Simulation summary

Hf2Pt2S3Se5 (Cm) by HSE06+D3 -> average interlayer spacing 6.044 Å
triclinic Zn2Cd4S3Te3 (P1), substitutional Ag on the Cd site (Ag_Cd) (site 3 of 4), 1 out of 8 by DFT-r2SCAN -> substitution energy 1.6 eV
orthorhombic CuLa3O6 (Cmc21), neutral native La interstitial (La_i), 40-atom simulation cell by DFT-r2SCAN -> maximum host-atom displacement 1.257 Å
rhombohedral Pd2Cr2C (R-3m), (10-11) facet, 9.6 Å thick film by DFT-r2SCAN (remark: doubtful: the reference from which the result counts may be unsound) -> specific surface energy 1.3 J/m^2